DFT results

PBEsol on r2SCAN geometries gives potassium diffusion via vacancies in Mo₃Si in Pm3̄n (at a Mo lattice site with a paired Mo vacancy, rich limits bounded by the pure elements or by spontaneously forming vacancies, no competing compounds included) (remark: the same calculation in r2SCAN missed its lab check; diffusion in real samples may be far faster) an activation energy for diffusion including vacancy formation in the molybdenum-rich limit of 4.42 eV and an activation energy for diffusion including vacancy formation in the silicon-rich limit of 3.93 eV.
PBEsol on r2SCAN geometries gives titanium diffusion via vacancies in WC in P6̄m2 (at a W lattice site with a paired W vacancy, rich limits bounded by the pure elements or by spontaneously forming vacancies, no competing compounds included) (remark: the same calculation in r2SCAN missed its lab check; may not be converged with the cell's size; diffusion in real samples may be far faster) an activation energy for diffusion including vacancy formation in the tungsten-rich limit of 10.25 eV and an activation energy for diffusion including vacancy formation in the carbon-rich limit of 9.76 eV.
DFT (r2SCAN) predicts that zirconium diffusion via vacancies in Ni₂Si in Pnma (at a Ni lattice site with a paired Ni vacancy, cell axes ordered b < a < c, rich limits bounded by the pure elements or by spontaneously forming vacancies, no competing compounds included) (remark: this method missed its lab check; an upper bound; diffusion in real samples may be far faster) has an activation energy for diffusion including vacancy formation in the nickel-rich limit of 2.53 eV and an activation energy for diffusion including vacancy formation in the silicon-rich limit of 1.74 eV.
optB86b-vdW on r2SCAN geometries predicts that hafnium diffusion via vacancies in Ti₂CN in I4₁/amd (ordered-alloy cell, substitutional defect at Ti as a complex with a Ti monovacancy) (remark: the same calculation in r2SCAN missed its lab check; diffusion in real samples may be far faster) has an activation energy of diffusion with equilibrium vacancies, referenced to bulk Ti of 10.32 eV.
RPBE on r2SCAN geometries gives gold vacancy migration in Au in Fm3̄m (native-atom diffusion, not impurity diffusion) an activation energy of diffusion with equilibrium vacancies of 0.77 eV.
RPBE on r2SCAN geometries gives platinum diffusion via vacancies in RhAl in Pm3̄m (at a Rh lattice site with a paired Rh vacancy, rich limits bounded by the pure elements or by spontaneously forming vacancies, no competing compounds included) (remark: the same calculation in r2SCAN missed its lab check; an upper bound; diffusion in real samples may be far faster) an activation energy for diffusion including vacancy formation in the rhodium-rich limit of 4.60 eV and an activation energy for diffusion including vacancy formation in the aluminum-rich limit of 3.01 eV.
optB86b-vdW on r2SCAN geometries gives palladium diffusion via vacancies in MoSi₂ in I4/mmm (at a Si lattice site with a paired Si vacancy, rich limits bounded by the pure elements or by spontaneously forming vacancies, no competing compounds included) (remark: the same calculation in r2SCAN missed its lab check; may not be converged with the cell's size; an upper bound; diffusion in real samples may be far faster) an activation energy for diffusion including vacancy formation in the molybdenum-rich limit of 2.36 eV and an activation energy for diffusion including vacancy formation in the silicon-rich limit of 3.04 eV.
DFT (r2SCAN) gives yttrium diffusion via vacancies in Hf in P6₃/mmc (substitutional on the Hf site, paired with V_Hf) (remark: this method missed its lab check on differences between solutes) an activation energy of diffusion with equilibrium vacancies of 3.41 eV and a Q at fixed vacancy concentration of 0.89 eV.
RPBE on r2SCAN geometries gives tin diffusion via vacancies in OsAl in Pm3̄m (at an Al lattice site with a paired Al vacancy, rich limits bounded by the pure elements or by spontaneously forming vacancies, no competing compounds included) (remark: the same calculation in r2SCAN missed its lab check; an upper bound; diffusion in real samples may be far faster) an activation energy for diffusion including vacancy formation in the osmium-rich limit of 5.39 eV and an activation energy for diffusion including vacancy formation in the aluminum-rich limit of 6.11 eV.
DFT (r2SCAN) gives Nb migration by the vacancy mechanism in Ru2Al3 in I4/mmm (on Al's site, paired with a vacancy of Al, rich limits set by the pure elements or spontaneous vacancies, ignoring other compounds) (remark: this method missed its lab check; a lower, disordered structure isn't counted; an upper bound; diffusion in real samples may be far faster) an activation energy for diffusion including vacancy formation in the ruthenium-rich limit of 3.28 eV and an activation energy for diffusion including vacancy formation in the aluminum-rich limit of 4.55 eV.
optB86b-vdW on r2SCAN geometries predicts that calcium diffusion via vacancies in TiSi in Pnma (on the Si site, paired with a V_Si, axes b < c < a, rich limits from the pure elements or spontaneous vacancy formation, competing phases ignored) (remark: the same calculation in r2SCAN missed its lab check; diffusion in real samples may be far faster) has an activation energy for diffusion including vacancy formation in the titanium-rich limit of 2.38 eV and an activation energy for diffusion including vacancy formation in the silicon-rich limit of 3.93 eV.
optB86b-vdW on r2SCAN geometries gives tin diffusion via vacancies in Re in P6₃/mmc (substitutional on the Re site, paired with V_Re) (remark: the same calculation in r2SCAN missed its lab check on differences between solutes) an activation energy of diffusion with equilibrium vacancies of 4.73 eV and a Q at fixed vacancy concentration of 1.40 eV.
optB86b-vdW on r2SCAN geometries predicts that rhodium diffusion via vacancies in V₂N in P3̄1m (substitutional on the V site, paired with a V vacancy, chemical potentials limited by the elemental phases or spontaneous vacancy formation, competing compounds neglected) (remark: the same calculation in r2SCAN missed its lab check; diffusion in real samples may be far faster) has an activation energy for diffusion including vacancy formation in the vanadium-rich limit of 5.11 eV and an activation energy for diffusion including vacancy formation in the nitrogen-rich limit of 3.47 eV.
RPBE on r2SCAN geometries predicts that niobium diffusion via vacancies in CuAl₂ in I4/mcm (at an Al lattice site with a paired Al vacancy, rich limits bounded by the pure elements or by spontaneously forming vacancies, no competing compounds included) (remark: the same calculation in r2SCAN missed its lab check; diffusion in real samples may be far faster) has an activation energy for diffusion including vacancy formation in the copper-rich limit of 1.78 eV and an activation energy for diffusion including vacancy formation in the aluminum-rich limit of 2.00 eV.
RPBE on r2SCAN geometries gives hafnium diffusion via vacancies in ScAl in Pm3̄m (at a Sc lattice site with a paired Sc vacancy, rich limits bounded by the pure elements or by spontaneously forming vacancies, no competing compounds included) (remark: the same calculation in r2SCAN missed its lab check; the whole cell distorts, so it may depend on the cell's size; diffusion in real samples may be far faster) an activation energy for diffusion including vacancy formation in the scandium-rich limit of 2.47 eV and an activation energy for diffusion including vacancy formation in the aluminum-rich limit of 1.60 eV.
optB86b-vdW on r2SCAN geometries predicts that molybdenum diffusion via vacancies in NbSi₂ in P6₂22 (at a Nb lattice site with a paired Nb vacancy, rich limits bounded by the pure elements or by spontaneously forming vacancies, no competing compounds included) (remark: the same calculation in r2SCAN missed its lab check; an upper bound; diffusion in real samples may be far faster) has an activation energy for diffusion including vacancy formation in the niobium-rich limit of 8.45 eV and an activation energy for diffusion including vacancy formation in the silicon-rich limit of 6.85 eV.
RPBE on r2SCAN geometries gives iridium diffusion via vacancies in TaSi₂ in P6₂22 (at a Ta lattice site with a paired Ta vacancy, rich limits bounded by the pure elements or by spontaneously forming vacancies, no competing compounds included) (remark: the same calculation in r2SCAN missed its lab check; an upper bound; a lower path may be missing; diffusion in real samples may be far faster) an activation energy for diffusion including vacancy formation in the tantalum-rich limit of 8.18 eV and an activation energy for diffusion including vacancy formation in the silicon-rich limit of 6.85 eV.
RPBE on r2SCAN geometries gives rhodium diffusion via vacancies in Mo₂C in Pbcn (Mo-site substitution plus Mo vacancy, a < c < b cell convention, element-rich limits at the elemental phases or spontaneous vacancy onset, ignoring other compounds) (remark: the same calculation in r2SCAN missed its lab check; diffusion in real samples may be far faster) an activation energy for diffusion including vacancy formation in the molybdenum-rich limit of 4.78 eV and an activation energy for diffusion including vacancy formation in the carbon-rich limit of 4.51 eV.
DFT (r2SCAN) gives palladium diffusion via vacancies in TiSi₂ in Cmcm (Ti-site substitution plus Ti vacancy, a < c < b cell convention, element-rich limits at the elemental phases or spontaneous vacancy onset, ignoring other compounds) (remark: this method missed its lab check; diffusion in real samples may be far faster) an activation energy for diffusion including vacancy formation in the titanium-rich limit of 6.69 eV and an activation energy for diffusion including vacancy formation in the silicon-rich limit of 5.28 eV.
DFT (r2SCAN) gives Li migration by the vacancy mechanism in Ti in P63/mmc (on Ti's site, paired with a vacancy of Ti) (remark: this method missed its lab check on differences between solutes; a structure wasn't relaxed in its final electronic state) an activation energy of diffusion with equilibrium vacancies of 2.74 eV and a Q at fixed vacancy concentration of 0.40 eV.
optB86b-vdW on r2SCAN geometries gives manganese diffusion via vacancies in HfC in Fm3̄m (at a C lattice site with a paired C vacancy, rich limits bounded by the pure elements or by spontaneously forming vacancies, no competing compounds included) (remark: the same calculation in r2SCAN missed its lab check; diffusion in real samples may be far faster) an activation energy for diffusion including vacancy formation in the hafnium-rich limit of 2.21 eV and an activation energy for diffusion including vacancy formation in the carbon-rich limit of 3.62 eV.
RPBE on r2SCAN geometries predicts that iron diffusion via vacancies in TaN in P6̄m2 (at a N lattice site with a paired N vacancy, rich limits bounded by the pure elements or by spontaneously forming vacancies, no competing compounds included) (remark: the same calculation in r2SCAN missed its lab check; may not be converged with the cell's size; a lower path may be missing; diffusion in real samples may be far faster) has an activation energy for diffusion including vacancy formation in the tantalum-rich limit of 3.62 eV and an activation energy for diffusion including vacancy formation in the nitrogen-rich limit of 5.51 eV.
optB86b-vdW on r2SCAN geometries gives iron diffusion via vacancies in TiB₂ in P6/mmm (at a Ti lattice site with a paired Ti vacancy, rich limits bounded by the pure elements or by spontaneously forming vacancies, no competing compounds included) (remark: the same calculation in r2SCAN missed its lab check; may not be converged with the cell's size; diffusion in real samples may be far faster) an activation energy for diffusion including vacancy formation in the titanium-rich limit of 10.31 eV and an activation energy for diffusion including vacancy formation in the boron-rich limit of 7.02 eV.
PBEsol on r2SCAN geometries predicts that sodium diffusion via vacancies in Ti₃SiC₂ in P6₃/mmc (substitutional on the Si site, paired with V_Si) (remark: the same calculation in r2SCAN missed its lab check; diffusion in real samples may be far faster) has an activation energy of diffusion with equilibrium vacancies, referenced to bulk Si of 3.45 eV.